When Co$_{2}$PtNi$_{5}$ intermetallic (Cmmm, #65) is calculated with PBEsol, the density is 11.38 g/cm³, the mean distance to the nearest neighbour is 2.455 Å, the lattice constant a is 7.073 Å, the lattice constant b is 7.101 Å, the lattice constant c is 3.523 Å and the mean distance from the Co site to its 12 nearest neighbours is 2.501 Å. We ran PBEsol on Nb$_{3}$Si$_{4}$C$_{5}$Ge$_{2}$ (Cm, #8) and found that its density is 5.750 g/cm³, its mean distance to the nearest neighbour is 1.974 Å, its lattice constant a is 12.38 Å, its lattice constant b is 3.102 Å, its lattice constant c is 8.996 Å and its β of the conventional cell is 94.27 °. We ran PBE+D3(BJ) on Pt$_{2}$S$_{3}$Se (P3m1, #156) and found that its density is 8.185 g/cm³, its mean distance to the nearest neighbour is 2.415 Å, its lattice constant a is 3.595 Å, its lattice constant c is 20.50 Å and its mean distance from the Pt site to its 6 nearest neighbours is 2.422 Å. When GeSi$_{2}$ (P3m1, #156) is calculated with PBE, the density is 3.328 g/cm³, the mean distance to the nearest neighbour is 2.393 Å, the lattice constant a is 3.928 Å, the lattice constant c is 9.620 Å and the mean distance from the Ge site to its 4 nearest neighbours is 2.415 Å. When Al$_{3}$NSb$_{2}$ (Immm, #71) is calculated with rev-vdW-DF2, the density is 4.842 g/cm³, the mean distance to the nearest neighbour is 2.333 Å, the lattice constant a is 3.014 Å, the lattice constant b is 4.783 Å, the lattice constant c is 16.10 Å and the mean distance from the Al site to its 2 nearest neighbours is 2.151 Å. We ran PBEsol on rutile-type PdF$_{2}$ (P4$_{2}$/mnm, #136) and found that its density is 5.983 g/cm³, its mean distance to the nearest neighbour is 2.082 Å, its lattice constant a is 4.814 Å, its lattice constant c is 3.459 Å and its mean distance from the Pd site to its 6 nearest neighbours is 2.145 Å. Experimentally, it has a density of 5.76 g/cm³ (tetragonal, 298 K) and a = 4.931, c = 3.367 Å (rutile). We ran r2SCAN on C40 VSi2 (P6422) and found that its density is 4.741 g/cm³, its mean distance to the nearest neighbour is 2.472 Å, its lattice constant a is 4.534 Å, its lattice constant c is 6.322 Å and its mean distance from the V site to its 10 nearest neighbours is 2.566 Å. As measured, VSi2 (P6422) has a density of 4.71 g/cm³ (CrSi2 type, X-ray) and a = 4.56, c = 6.36 Å (C40). When InGa4P4Sb (R3m) is calculated with PBEsol, the density is 4.663 g/cm³, the mean distance to the nearest neighbour is 2.399 Å, the lattice constant a is 4.004 Å, the lattice constant c is 49.19 Å and the mean distance from the P site to its 4 nearest neighbours is 2.429 Å. When zirconium platinum selenide (ZrPtSe$_{4}$) (P2$_{1}$/m, #11) is calculated with rev-vdW-DF2, the density is 7.069 g/cm³, the mean distance to the nearest neighbour is 2.585 Å, the lattice constant a is 7.681 Å, the lattice constant b is 3.748 Å, the lattice constant c is 9.830 Å and the β of the conventional cell is 91.63 °. We ran r2SCAN on KAu$_{2}$BN$_{2}$ (I4/mmm, #139) and found that its density is 8.414 g/cm³, its mean distance to the nearest neighbour is 1.986 Å, its lattice constant a is 4.134 Å, its lattice constant c is 10.90 Å and its mean distance from the Au site to its 4 nearest neighbours is 2.489 Å. We ran PBEsol on Sn2CTe6 (C222) and found that its density is 4.468 g/cm³, its mean distance to the nearest neighbour is 2.471 Å, its lattice constant a is 6.879 Å, its lattice constant b is 14.14 Å, its lattice constant c is 7.756 Å and its mean distance from the Te site to its first shell of neighbours is 2.504 Å. We ran PBEsol on tin silicide (Sn$_{3}$Si$_{5}$) (R3m, #160) and found that its density is 4.107 g/cm³, its mean distance to the nearest neighbour is 2.441 Å, its lattice constant a is 4.140 Å, its lattice constant c is 40.58 Å and its mean distance from the Sn site to its 4 nearest neighbours is 2.606 Å.